[HSE06 on r²SCAN geometries] glassy InGaZnO4, H atom (of a hydroxyl; nearest O at 1.035 and 1.48 Å; its O has Ga at 1.86 Å (which has 5 O), In at 2.17 Å (6 O)) at interstitial H (charge +1; as a hydroxyl; nearest metals Ga at 2.3 Å, Zn at 2.6 Å, In at 2.8 Å, In at 2.9 Å and In at 3.0 Å) (remark: such values missed their lab check, which had only other elements; a learned potential made the glass; includes a lasting rearrangement of the glass): ²H QCC (C_Q) = 0.128 MHz, asymmetry parameter η of the electric field gradient tensor = 0.07